Calculated properties

Q: What does HSE06 give for Ge on Al's site next to a vacancy of Al in wurtzite AlN [P63mc] (charge 0, spin 1, about C1 symmetry, nucleus: Al with 4 N at 1.87 to 1.92 Å, 4.59 Å from the atom with the most spin)?
A: The ²⁷Al CQ is 6.08 MHz, the ηQ is 0.13, the N↑ − N↓ in the atom's Voronoi cell is -0.004 electrons, the s-orbital spin population in the atom's PAW sphere is -0.003 electrons, the spin-up minus spin-down p occupation in the atom's PAW sphere is -0.006 electrons and the Nd↑ − Nd↓ in the atom's PAW sphere is 0.003 electrons.